Calculated properties

Within HSE06//r²SCAN+rVV10, Cl-adsorbed AlN(10-10) (θ = 2.2 Cl/nm², initially adsorbate-free surface) (0.93 nm² cell) is found to have a highest occupied level of the slab's upper half (relative to vacuum) of -6.64 eV and a lowest unoccupied level of the slab's upper half (relative to vacuum) of -2.82 eV.

Within r²SCAN+rVV10, m-HfO2(001) with 7.6 bridging OH nm⁻², after Br substitution of 3.8 OH nm⁻² (1.05 nm² cell) is found to have a highest occupied level of the slab's upper half (relative to vacuum) of -7.39 eV and a lowest unoccupied level of the slab's upper half (relative to vacuum) of -3.37 eV.